Simulation summary

Cu3Al2 (C2/m), (001) surface, 8.6 Å film by DFT (PBE) => surface energy 1.4 J/m²
WC-type niobium mononitride by MACE-MPA-0 (machine-learned potential) => elastic constant C44 138.1 GPa
Rb2CdCl4 (rubidium tetrachlorocadmate) (I4/mmm) by PBE+D3(BJ) => mean electron mass 0.49 electron masses
half-Heusler TaFeSb(110) surface (F-43m), d_slab = 10.4 Å by r2SCAN meta-GGA => mean distance to the nearest neighbour 2.484 Å, distance between the film's outermost nuclei 8.732 Å, shortest distance between two atoms 2.404 Å
potassium gallium phosphide (K3GaP2) (C2/c), (110) surface, d_slab = 7.3 Å by DFT (PBE) => ionization potential 3.5 eV
aluminum indium nitride (AlIn5N6) (P31m) by GFN1-xTB (tight binding) => volume 16 Å³ per atom
tetragonal WSi2 (I4/mmm), (001) surface, 15.7 Å film by DFT (PBEsol) => work function 4.6 eV [experiment: WSi2 (I4/mmm): work function 4.7 eV (approximate mid-value of reported values)]
ZrSi2-type hafnium disilicide(001) surface, d_slab = 5.5 Å by DFT (PBE) => density of states within about 0.2 eV of the Fermi level 0.447 states/eV per atom
galena (lead(II) sulfide) (Fm-3m) by DFT (PBE) => calculated smallest direct gap 0.494 eV [experiment: smallest direct gap 0.41 eV (rocksalt, 300 K)]
scandium gallium nitride (ScGaN2) (R-3m), neutral vacancy on the N sublattice, biaxial ε_∥ = +1% in (0001) ({111} in cubic indices), 28 atoms/cell by DFT (PBE) => mean outward shift of the defect site's first shell of neighbours 0.052 Å, largest shift of a host atom 0.066 Å
CdO (F-43m), (110) surface, 5.5 Å film by DFT (PBE) => electron affinity 4.7 eV
indium gallium aluminum nitride (InGaAl2N4) (P3m1), (11-20) surface, d_slab = 6.5 Å by HSE06@PBE => electron affinity 3.8 eV